{"formula": "PtNb2Zr2", "sg": "I4/mmm", "xc": "r²SCAN", "states at the Fermi level [per eV per atom]": 0.89}